First-principles data

[HSE06] Fe substituting for Hf in free-standing monolayer 1T-HfS2 (remark: such sites, shapes and spins missed their lab check): M_tot (spin only, q = -2) = 4 Bohr magnetons, separation between the Fe atom and its closest neighbour, S, for q = -2 = 2.55 Å, QB(Fe) at q = -2 = 1.19 e
[rev-vdW-DF2] SiHF(ads) on Si-terminated MoSi2(112), tetragonal phase: total net Bader charge summed over the adsorbate atoms = 0.05 e, work function change upon adsorption at one adsorbate per 1.24 nm² = 0.22 eV, maximum harmonic vibrational wavenumber of the adsorbate = 2119 1/cm